- Cl6Cs4Pb (space group R-3c): r2SCAN+rVV10 shifted to the HSE06 gap direct absorption onset at α = 1 μm⁻¹ 5.26 eV, calculated absorption threshold measured from the band-gap energy 0.08 eV, direct absorption onset at α = 10 μm⁻¹ 5.46 eV, α_direct at λ = 589 nm 0.00 per μm, maximum theoretical PV efficiency for a 0.5-micrometer-thick absorber (direct absorption only) 0.0 %
- orthorhombic iridium hexafluoride: r2SCAN+rVV10 shifted to the HSE06 gap direct absorption onset at α = 1 μm⁻¹ 3.01 eV, calculated absorption threshold measured from the band-gap energy 0.03 eV, direct absorption onset at α = 10 μm⁻¹ 3.11 eV, α_direct at λ = 589 nm 0.00 per μm, maximum theoretical PV efficiency for a 0.5-micrometer-thick absorber (direct absorption only) 3.1 %